Computed values

Q: What does r2SCAN-D4//ωB97X-D3(BJ) give for the gas-phase dissociative electron attachment e⁻ + GaMe2Ph → GaMePh⁻ + CH3 (remark: not checked against measurements)?
A: The thermochemical threshold E_th(0 K) is 1.86 eV.

Task: estimate the r2SCAN + SOC + Boltzmann transport with a constant mean free path result for NaTl-type LiCd (relaxed using the r2SCAN functional) (remark: not checked against measurements).
Answer: transverse ordinary magnetoresistance Δρ/ρ_0 (three-axis mean, B × mean free path = 100 T·nm) 0.45 %, transverse ordinary magnetoresistance Δρ/ρ_0 (three-axis mean, B × mean free path = 1000 T·nm) 19 %, longitudinal orbital MR ratio [ρ(B) − ρ(0)]/ρ(0) at Bℓ = 100 T nm, three-axis mean 0.25 % and longitudinal orbital MR ratio [ρ(B) − ρ(0)]/ρ(0) at Bℓ = 1000 T nm, three-axis mean 10 %

Task: estimate the B2GP-PLYP-D3(BJ)//ωB97X-D3(BJ) result for gaseous RhCp(C2H4)2 (name: (cyclopentadienyl)bis(ethylene)rhodium) (remark: not checked against measurements; the ion is at best metastable).
Answer: EA_ad -0.21 eV and vertical detachment energy (VDE) of the anion 0.46 eV

Q: What does PBEsol on rescaled r2SCAN geometries give for F trapped at a vacancy of Ti in Ti2N [P42/mnm] (remark: not checked against measurements)?
A: The log₁₀(N_vac/N_host) for a trapped F fraction of 0.5 at T = 100 °C is -18.7, the log₁₀(N_vac/N_host) for a trapped F fraction of 0.5 at T = 400 °C is -10.5 and the log₁₀(N_vac/N_host) for a trapped F fraction of 0.5 at T = 800 °C is -6.8.

Q: What does HSE06 (relaxed in HSE06) give for oxygen vacancy (V_O) in amorphous indium gallium oxide with In:Ga = 3:1 (180-atom supercell, sample 1, E_F at the CBM, referenced to ½O2) (remark: a learned potential made the glass; not checked against measurements)?
A: The combined formation (lowest) and long-range migration energy, E_f + E_b, in the +2 charge state is 2.77 eV.

Q: What does r²SCAN give for H interstitial in amorphous In-Ga-Zn-O (In:Ga:Zn = 3:1:1) (charge state -1, H bonded to two In atoms (1.96 and 2.03 Å), closest O 2.72 Å away from H) (remark: a learned potential made the glass; this method's wavenumbers just missed their lab check)?
A: The frequency of the highest harmonic H mode is 1271 cm^-1 and the Bader charge of H is -0.49 e.

Q: What does DD-r2SCAN give for interstitial Ni in 4H-SiC [P63mc] (net spin 2 μB at charge +2 and 1 μB at charge +1, in a metastable form at charge +1)?
A: The transition level ε(+2/+1) measured from the VBM is 0.77 eV and the transition level ε(+2/+1) measured down from the CBM is 2.73 eV.

Task: estimate the RPBE result for an ordered alloy with S substituting for 1 of 8 As atoms in GaAs [F-43m, #216] (charge-neutral Ga8As7S cell with F-43m symmetry, under [111] uniaxial tensile stress, remaining stresses zero).
Answer: true stress at 1% tensile strain 0.79 GPa, true stress at 2.5% tensile strain 2.02 GPa, true stress at 5% tensile strain 3.90 GPa, true stress at 7.5% tensile strain 5.53 GPa, true stress at 8.8% tensile strain 6.10 GPa and true stress at 10% tensile strain 6.51 GPa